Calculated properties

electron-induced dipolar dissociation of gaseous RuHF into H⁻ and RuF⁺ / CCSD(T)//ωB97X-D3(BJ) (remark: not checked against measurements; a ground state's spin is unsure) / minimum energy thermochemically required for the reaction at 0 K: 10.28 eV
α-cristobalite SiO2(101) slab bearing 4.9 single silanols (≡Si-OH) per square nanometer of surface, band of the O-H stretch of weakly hydrogen-bonded OH bonded to Hf and Si (one mode per cell) at the reacting site after the step Hf-O-H* + ZrCl4 → Hf-O-ZrCl3* + HCl (earlier: HfCl4 binds at O-H and loses Cl as HCl, then H2O replaces the grafted group's Cl with OH, releasing HCl (three times)), 1.6 nm² cell / GGA-PBEsol (remark: the product may have lower forms) / avg. bond length (stretching bonds): 0.990 Å